Task: estimate the r²SCAN+rVV10 result for Cs$_{2}$AgGaBr$_{4}$Cl$_{2}$ (space group I4/mmm, No. 139).
Answer: shear modulus 14 GPa and Young's modulus 37 GPa